Relaxed structures from a DFT study of Mg on In's site next to P on In's site in InP (F-43m)

They can include metastable forms, forms that only their symmetry keeps from distorting, and reference structures, such as a clean host or a free molecule. Many lattices were held, and may come from another functional. Learned potentials proposed many of the starting structures, and made any amorphous part.

A supercell with the defect (30 In, 1 Mg and 33 P atoms, charge -1), relaxed in r2SCAN:
64
Lattice="0 0 11.8134 0 11.8135 0 -11.8135 0 0" pbc="T T T"
In -8.907 8.906 0.04
In -8.939 2.937 0.101
In -2.893 2.873 0.063
P -10.47 1.36 1.337
P -1.436 10.391 1.33
P -4.46 1.458 1.483
P -7.374 4.433 1.494
P -1.439 4.407 1.5
P -10.341 7.36 1.472
P -4.444 7.368 1.486
P -7.408 10.373 1.498
In -8.919 0.134 2.89
In -2.901 0.069 2.937
In -11.69 2.904 2.902
In -2.933 5.899 2.94
In -11.765 8.899 2.911
In -5.916 8.882 2.939
In -5.9 2.973 2.973
In -8.842 5.917 2.973
P -7.37 1.487 4.438
P -1.435 1.511 4.427
P -10.316 4.438 4.444
P -4.406 4.438 4.441
P -7.37 7.41 4.447
P -1.455 7.407 4.394
P -10.309 10.368 4.396
P -4.395 10.353 4.395
In -5.908 -0.001 5.907
In -8.856 2.944 5.93
In -2.915 2.981 5.925
In -5.906 5.908 5.913
In -0.023 5.876 5.922
In -8.88 8.881 5.905
In -2.955 8.854 5.887
In -11.795 11.811 5.894
P -10.367 1.494 7.369
P -4.426 1.486 7.378
P -7.378 4.44 7.408
P -1.419 4.356 7.447
P -10.33 7.37 7.377
P -4.423 7.377 7.393
P -1.486 10.337 7.359
P -7.424 10.358 7.42
In -2.931 5.855 8.828
In -0.029 8.837 8.832
In -5.934 8.855 8.848
In -2.95 0.015 8.861
In -8.914 0.091 8.878
Mg -11.753 2.876 8.93
In -5.911 2.948 8.876
In -8.893 5.884 8.901
P -10.335 4.392 10.346
P -7.417 7.409 10.35
P -1.489 7.351 10.328
P -4.452 10.33 10.316
P -7.408 1.512 10.373
P -4.377 4.372 10.358
P -10.503 10.415 10.4
P -1.335 1.277 10.472
P -0.785 11.022 11.071
In -11.803 5.867 11.778
In -5.911 5.885 11.805
In -2.993 8.825 11.78
In -5.938 11.8 11.785

A supercell with the defect (30 In, 1 Mg and 33 P atoms, charge -1), relaxed in HSE06:
64
Lattice="0 0 11.8134 0 11.8135 0 -11.8135 0 0" pbc="T T T"
In -8.908 8.904 0.045
In -8.936 2.938 0.102
In -2.892 2.871 0.064
P -10.465 1.366 1.342
P -1.436 10.385 1.328
P -4.461 1.459 1.481
P -7.373 4.435 1.495
P -1.44 4.407 1.499
P -10.341 7.36 1.474
P -4.444 7.368 1.482
P -7.407 10.373 1.497
In -8.917 0.135 2.891
In -2.904 0.068 2.932
In -11.69 2.906 2.905
In -2.934 5.899 2.939
In -11.762 8.896 2.913
In -5.915 8.881 2.938
In -5.9 2.973 2.974
In -8.842 5.916 2.975
P -7.369 1.487 4.438
P -1.438 1.509 4.423
P -10.316 4.439 4.445
P -4.407 4.439 4.441
P -7.371 7.411 4.446
P -1.456 7.407 4.393
P -10.31 10.369 4.396
P -4.395 10.352 4.395
In -8.854 2.945 5.931
In -2.916 2.978 5.924
In -5.905 5.908 5.913
In -0.023 5.876 5.923
In -8.88 8.882 5.906
In -2.953 8.853 5.888
In -11.796 11.811 5.891
In -5.908 11.812 5.907
P -10.366 1.493 7.364
P -4.423 1.482 7.38
P -7.376 4.441 7.408
P -1.426 4.362 7.441
P -10.332 7.372 7.377
P -4.426 7.38 7.392
P -1.483 10.336 7.358
P -7.425 10.359 7.42
In -2.933 5.858 8.829
In -0.031 8.836 8.834
In -5.934 8.858 8.85
In -2.943 0.011 8.863
In -8.918 0.094 8.877
Mg -11.752 2.881 8.927
In -5.908 2.945 8.876
In -8.891 5.886 8.9
P -10.332 4.396 10.348
P -1.489 7.352 10.328
P -4.451 10.333 10.316
P -7.409 1.511 10.372
P -4.377 4.372 10.358
P -7.417 7.412 10.351
P -10.507 10.411 10.401
P -1.338 1.272 10.471
P -0.784 11.017 11.074
In -11.804 5.867 11.779
In -5.911 5.885 11.805
In -2.992 8.825 11.777
In -5.938 11.799 11.785

A supercell with the defect (30 In, 1 Mg and 33 P atoms, charge -1), relaxed in PBEsol:
64
Lattice="0 0 11.8134 0 11.8135 0 -11.8135 0 0" pbc="T T T"
In -8.905 8.902 0.035
In -8.942 2.938 0.105
In -2.898 2.869 0.07
P -10.496 1.352 1.309
P -1.446 10.386 1.344
P -4.466 1.457 1.488
P -7.378 4.433 1.496
P -1.437 4.407 1.5
P -10.34 7.361 1.473
P -4.445 7.367 1.488
P -7.411 10.374 1.496
In -8.932 0.138 2.874
In -2.905 0.07 2.944
In -11.687 2.903 2.899
In -2.933 5.897 2.941
In -11.771 8.894 2.912
In -5.916 8.885 2.939
In -5.905 2.974 2.976
In -8.842 5.92 2.975
P -7.377 1.482 4.43
P -1.434 1.516 4.427
P -10.315 4.436 4.443
P -4.407 4.437 4.441
P -7.369 7.413 4.447
P -1.457 7.403 4.398
P -10.311 10.37 4.388
P -4.395 10.353 4.401
In -5.908 0.001 5.907
In -8.853 2.943 5.927
In -2.916 2.984 5.926
In -5.906 5.908 5.911
In -0.022 5.875 5.922
In -8.881 8.886 5.9
In -2.953 8.852 5.892
In -11.797 11.807 5.888
P -10.366 1.492 7.36
P -4.423 1.486 7.38
P -7.376 4.438 7.406
P -1.419 4.36 7.448
P -10.326 7.37 7.374
P -4.425 7.377 7.394
P -1.484 10.34 7.362
P -7.423 10.36 7.417
In -2.93 5.861 8.831
In -0.022 8.839 8.83
In -5.93 8.862 8.847
In -2.937 0.024 8.869
In -8.908 0.095 8.874
Mg -11.751 2.872 8.934
In -5.905 2.95 8.878
In -8.887 5.887 8.899
P -10.332 4.399 10.348
P -7.41 7.409 10.347
P -1.486 7.359 10.328
P -4.446 10.337 10.315
P -7.409 1.519 10.375
P -4.372 4.374 10.361
P -10.494 10.415 10.393
P -1.32 1.272 10.499
P -0.794 10.995 11.068
In -11.804 5.872 11.78
In -5.91 5.883 11.808
In -2.996 8.826 11.781
In -5.939 11.799 11.784

A supercell with the defect (30 In, 1 Mg and 33 P atoms, charge -1), relaxed in RPBE:
64
Lattice="0 0 11.8134 0 11.8135 0 -11.8135 0 0" pbc="T T T"
In -8.908 8.904 0.037
In -8.959 2.929 0.109
In -2.893 2.87 0.066
P -10.527 1.326 1.284
P -1.429 10.398 1.343
P -4.467 1.454 1.481
P -7.381 4.426 1.492
P -1.439 4.409 1.502
P -10.343 7.354 1.467
P -4.451 7.364 1.489
P -7.414 10.377 1.498
In -8.943 0.148 2.863
In -2.903 0.074 2.94
In -11.685 2.896 2.889
In -2.933 5.901 2.943
In -11.763 8.895 2.911
In -5.917 8.889 2.939
In -5.901 2.972 2.975
In -8.841 5.92 2.973
P -7.383 1.481 4.427
P -1.434 1.52 4.427
P -10.317 4.432 4.437
P -4.404 4.437 4.444
P -7.37 7.415 4.448
P -1.452 7.406 4.4
P -10.307 10.374 4.389
P -4.392 10.354 4.399
In -8.857 2.943 5.931
In -2.911 2.984 5.934
In -5.906 5.909 5.909
In -0.027 5.866 5.924
In -8.881 8.889 5.905
In -2.95 8.856 5.894
In -11.799 11.809 5.888
In -5.917 11.808 5.905
P -10.378 1.499 7.369
P -4.429 1.486 7.377
P -7.377 4.44 7.406
P -10.326 7.366 7.371
P -4.419 7.374 7.393
P -1.483 10.344 7.367
P -7.424 10.359 7.428
P -1.402 4.341 7.466
In -2.921 5.857 8.828
In -0.012 8.841 8.831
In -5.92 8.86 8.849
In -2.931 0.042 8.872
In -8.913 0.102 8.877
Mg -11.75 2.865 8.941
In -5.907 2.952 8.878
In -8.89 5.884 8.902
P -10.34 4.387 10.338
P -7.412 7.412 10.348
P -1.486 7.363 10.327
P -4.439 10.341 10.315
P -7.411 1.524 10.378
P -4.368 4.374 10.36
P -10.494 10.428 10.407
P -1.297 1.288 10.5
P -0.791 11.005 11.067
In -11.81 5.865 11.771
In -5.913 5.879 11.8
In -2.994 8.827 11.793
In -5.942 11.796 11.779
